{"compound": "θ-tantalum nitride", "method": "MACE-MPA-0 (machine-learned potential)", "elastic tensor component C44 [GPa]": 111.5}
{"compound": "CdSnSb2", "space_group": "R3m", "method": "PET-OMat-S (machine-learned potential)", "elastic tensor component C44 [GPa]": 9.56, "Poisson's ratio νH in the Hill approximation": 0.368, "polycrystalline P-wave velocity [km s⁻¹]": 2.982, "vt (polycrystal) [km s⁻¹]": 1.362, "θD from the mean sound velocity [K]": 137.8}
{"compound": "1T-hafnium diselenide", "method": "PET-OMat-S+D3(BJ) (machine-learned potential)", "elastic tensor component C44 [GPa]": 17.07, "Poisson's ratio νH in the Hill approximation": 0.207}
{"compound": "BaNbO3", "space_group": "P63/mmc", "method": "MACE-MPA-0 (machine-learned potential)", "elastic tensor component C44 [GPa]": 56.13, "Poisson's ratio νH in the Hill approximation": 0.314}
{"compound": "In2GaAsSb2", "space_group": "P3m1", "method": "PBE", "remark": "doubtful", "elastic tensor component C44 [GPa]": 20.77, "Poisson's ratio νH in the Hill approximation": 0.323, "empirical Vickers hardness estimate [GPa]": 2.634, "polycrystalline P-wave velocity [km s⁻¹]": 3.523, "vt (polycrystal) [km s⁻¹]": 1.801, "θD from the mean sound velocity [K]": 189.6}
{"compound": "BaSrBiSb5", "space_group": "P4/mmm", "method": "MACE-MPA-0 (machine-learned potential)", "elastic tensor component C44 [GPa]": 10.26, "highest phonon frequency at q = 0 for the cell used in the calculation [cm-1]": 113.5, "Poisson's ratio νH in the Hill approximation": 0.398, "polycrystalline P-wave velocity [km s⁻¹]": 2.846, "vt (polycrystal) [km s⁻¹]": 1.174, "θD from the mean sound velocity [K]": 125.8}
{"compound": "InGaAlSb3", "space_group": "P3m1", "method": "PET-OMat-S (machine-learned potential)", "elastic tensor component C44 [GPa]": 20.45, "Poisson's ratio νH in the Hill approximation": 0.274, "empirical Vickers hardness estimate [GPa]": 3.402, "polycrystalline P-wave velocity [km s⁻¹]": 3.822, "vt (polycrystal) [km s⁻¹]": 2.133, "θD from the mean sound velocity [K]": 222.1}
{"compound": "PtPdSi", "space_group": "P-62m", "method": "PET-OMAD-S (machine-learned potential)", "elastic tensor component C44 [GPa]": 81.03}
{"compound": "BaSc2B2O7", "space_group": "R32", "method": "PBE", "elastic tensor component C44 [GPa]": 7.92, "highest phonon frequency at q = 0 for the cell used in the calculation [cm-1]": 1192, "Poisson's ratio νH in the Hill approximation": 0.388, "polycrystalline P-wave velocity [km s⁻¹]": 5.743, "vt (polycrystal) [km s⁻¹]": 2.461, "θD from the mean sound velocity [K]": 315.5}
{"compound": "Al3InGa4As8", "space_group": "R3m", "method": "GFN1-xTB (tight binding)", "elastic tensor component C44 [GPa]": 20.92, "highest phonon frequency at q = 0 for the cell used in the calculation [cm-1]": 341.9}
{"compound": "CoNi2Cu", "space_group": "P4mm", "method": "PET-OMat-S (machine-learned potential)", "elastic tensor component C44 [GPa]": 115.9, "Poisson's ratio νH in the Hill approximation": 0.310, "polycrystalline P-wave velocity [km s⁻¹]": 5.668, "vt (polycrystal) [km s⁻¹]": 2.974, "θD from the mean sound velocity [K]": 444.9}
{"compound": "ZnCdSc4O8", "space_group": "R3m", "method": "MACE-MPA-0 (machine-learned potential)", "elastic tensor component C44 [GPa]": 31.00, "highest phonon frequency at q = 0 for the cell used in the calculation [cm-1]": 609.1, "Poisson's ratio νH in the Hill approximation": 0.310, "polycrystalline P-wave velocity [km s⁻¹]": 6.424, "vt (polycrystal) [km s⁻¹]": 3.370, "θD from the mean sound velocity [K]": 475.6}